Computed values

Q: What does LDA give for Sr5Ca3Ni2S12 (space group R32) (remark: doubtful: it includes the strain energy of another functional's geometry)?
A: The ΔE_mix vs. R3̄c Ca₄NiS₆ and R3̄c Sr₄NiS₆ is 21.61 meV atom⁻¹.